Computed values

TiAlIr2Co8 [P-4m2] by TM (remark: doubtful: it includes the strain energy of another functional's geometry) → ΔH_mix relative to TiIrCo4 (F-43m) and AlIrCo4 (F-43m) -0.262 meV atom⁻¹